Calculations on Mg2PoTe (No. 122) with evGW0 from PBE yield an evGW0 direct band gap of 3.14 eV. With evGW0 from r²SCAN, we obtain for Sr2(PO4)I (No. 14) an evGW0 direct band gap of 7.07 eV. With evGW0 from r²SCAN, we obtain for Mg3O2(OH)2 (R-3m) an evGW0 direct band gap of 8.04 eV. With evGW0 from r²SCAN, we obtain for rock-salt strontium oxide an evGW0 direct band gap of 6.00 eV. In the lab, SrO (Fm-3m) shows a smallest direct gap of 5.79 eV (NaCl structure, 2 K, at X).